Computed values

Sr4LaO(BO3)3 (Cm), holes by HSE06 with spin–orbit coupling => thermopower at 900 K for a doping level of 1e+18 cm⁻³ 802 μV K⁻¹, thermopower at 900 K for a doping level of 1e+19 cm⁻³ 603 μV K⁻¹, thermopower at 900 K for a doping level of 1e+20 cm⁻³ 405 μV K⁻¹, thermopower at 900 K for a doping level of 1e+21 cm⁻³ 207 μV K⁻¹
AlF3 (Pm-3m) by r²SCAN (remark: has imaginary modes) => most imaginary phonon frequency -62 cm-1, maximum phonon frequency 814 cm-1, maximum longitudinal phonon frequency at the Gamma point 814 cm-1
cobalt palladium telluride (Co₂PdTe₄) (Fd3̄m) by PBEsol with spin–orbit coupling => ħω_ph at 50% of cumulative ρ(77 K) 11 meV
Rb4MnBr6 (R-3c) by r2SCAN+U+rVV10 => specific heat at constant volume at 298 K 0.308 J/g·K
Ag3BiSe4 (I-42m) by r²SCAN => unscreened plasma frequency 2.1 eV, rms Fermi velocity √⟨v_F²⟩ 0.33 ×10⁶ m/s, total density of states at E_F (spin up + spin down) 0.45 per eV per atom, EPC constant λ 0.55, transport EPC parameter 0.53, median phonon energy weighted by α_tr²F(ω)/ω 4.5 meV
orthorhombic CaZrO₃ (Pnma) by r²SCAN => fixed-lattice dE_VBM/dT at 300 K 0.41 meV/K, zero-point shift ΔE_VBM without lattice expansion 284 meV, valence band edge shift at 300 K (fixed lattice) 348 meV
zinc tin oxide (Zn₂Sn₃O₈) (P6₃mc) by r²SCAN (remark: without LO-TO splitting) => ω_max(Γ) 671 cm-1
SiPN₃ (P2₁), electrons as charge carriers by HSE06 with spin–orbit coupling => thermopower at 900 K for a doping level of 1e+18 cm⁻³ -740 μV K⁻¹, thermopower at 900 K for a doping level of 1e+19 cm⁻³ -542 μV K⁻¹, thermopower at 900 K for a doping level of 1e+20 cm⁻³ -346 μV K⁻¹, thermopower at 900 K for a doping level of 1e+21 cm⁻³ -171 μV K⁻¹
barium lanthanum copper sulfide (Ba₂LaCu₅S₆) (C2/m) by r²SCAN => maximum phonon frequency 380 cm-1, maximum longitudinal phonon frequency at the Gamma point 380 cm-1, phonon band centre 159 cm-1, Debye temperature from the mean phonon frequency 305 K, largest phonon band gap 33 cm-1, zero-point vibrational energy (ZPVE) 29.6 meV per atom
lanthanum germanide (LaGe) (Cmcm) by r²SCAN => rms vibrational amplitude of La in the a direction at 298 K 0.087 Å, rms displacement of La along the b axis at 298 K 0.088 Å, La c-axis RMS displacement at 298 K 0.086 Å, rms vibrational amplitude of Ge in the a direction at 298 K 0.087 Å, rms displacement of Ge along the b axis at 298 K 0.113 Å, Ge c-axis RMS displacement at 298 K 0.087 Å
potassium silicide (KSi) (I4₁/acd) by r²SCAN (remark: without LO-TO splitting) => ω_max(Γ) 487 cm-1
Rb₂SiAs₂ (Ibam) by r2SCAN+rVV10 => maximum phonon frequency 419 cm-1, phonon band centre 150 cm-1, Debye temperature from the mean phonon frequency 289 K, largest phonon band gap 100 cm-1, zero-point vibrational energy (ZPVE) 28.0 meV per atom, specific heat at constant volume at 298 K 0.335 J/g·K
BaSrYNbO₆ (F4̄3m) by r²SCAN (remark: has imaginary modes) => most imaginary phonon frequency -153 cm-1, maximum phonon frequency 832 cm-1
Ba₂(TeO₂)(TeO₃) (Pm) by r²SCAN (remark: signs depend on the cell's orientation) => optical-phonon contribution to the Pockels tensor element r23 -0.49 pm/V, optical-phonon contribution to the Pockels tensor element r42 1.51 pm/V, optical-phonon contribution to the Pockels tensor element r13 0.56 pm/V, optical-phonon contribution to the Pockels tensor element r53 -0.87 pm/V, optical-phonon contribution to the Pockels tensor element r33 0.26 pm/V, optical-phonon contribution to the Pockels tensor element r62 -0.55 pm/V
rock-salt NiO, temp. 300 K by r2SCAN+U => median mean free path of heat carriers 160 nm, median phonon group velocity (heat-carrying modes) 3.7 km s⁻¹, median lifetime of the phonons responsible for heat conduction 35 ps
zirconium arsenide (ZrAs₂) (Pnma) by HSE06 with spin–orbit coupling => ratio of a-axis electrical conductivity to relaxation time at 300 K without doping 89 ×10¹⁸ per Ω m s, ratio of a-axis electrical conductivity to relaxation time at 600 K without doping 90 ×10¹⁸ per Ω m s, ratio of a-axis electrical conductivity to relaxation time at 900 K without doping 92 ×10¹⁸ per Ω m s, undoped electrical conductivity over relaxation time along the b axis at 300 K 75 ×10¹⁸ per Ω m s, undoped electrical conductivity over relaxation time along the b axis at 600 K 81 ×10¹⁸ per Ω m s, undoped electrical conductivity over relaxation time along the b axis at 900 K 90 ×10¹⁸ per Ω m s
SrCuScSe2S (Cmcm) by r²SCAN => one-dimensional rms displacement of Sr atoms at 0 K 0.045 Å, one-dimensional rms displacement of Cu atoms at 0 K 0.050 Å, one-dimensional rms displacement of Sc atoms at 0 K 0.048 Å, one-dimensional rms displacement of Se atoms at 0 K 0.042 Å, one-dimensional rms displacement of S atoms at 0 K 0.049 Å
SrCaCrF7 (Pnma) by r2SCAN+U => specific heat at constant volume at 298 K 0.676 J/g·K
PbCl2-type BaBrCl (Pnma) by r2SCAN+rVV10 (remark: without LO-TO splitting) => ω_max(Γ) 164 cm-1
huntite-type YAl₃(BO₃)₄ by r²SCAN => binding energy E_b of the Frohlich hole polaron 1095 meV, Fröhlich polaron binding energy E_p (electron) 495 meV
strontium calcium zinc phosphide (SrCaZnP₂) (Cmc2₁) by r²SCAN (remark: signs depend on the cell's orientation) => second-order nonlinear coefficient d33 5.97 pm/V, second-order nonlinear coefficient d32 3.72 pm/V, second-order nonlinear coefficient d31 -2.90 pm/V
Hf₂ZrNi₄Bi₂Sb₂ (I4̄2m), temp. 300 K by r²SCAN => lattice thermal conductivity along the a axis within a single 100 nm grain 3.9 W/(m K), lattice contribution to the thermal conductivity along b within one grain of size 100 nm 3.9 W/(m K), κ_L along c in a single 100 nm grain 3.8 W/(m K)
Cr2UO6 (P-31m), at 600 K by r2SCAN+U => cubic anharmonic force as a percentage of the harmonic force at classical thermal displacements 19, 4ph percentage of the scattering rate of heat-carrying modes 4, 100 × κ_C/(κ_P + κ_C) 3
Ca₃InAs₂N (Immm), electrons as charge carriers by HSE06 with spin–orbit coupling => thermopower at 300 K for a doping level of 1e+18 cm⁻³ -97 μV K⁻¹, thermopower at 300 K for a doping level of 1e+19 cm⁻³ -62 μV K⁻¹, thermopower at 300 K for a doping level of 1e+20 cm⁻³ -49 μV K⁻¹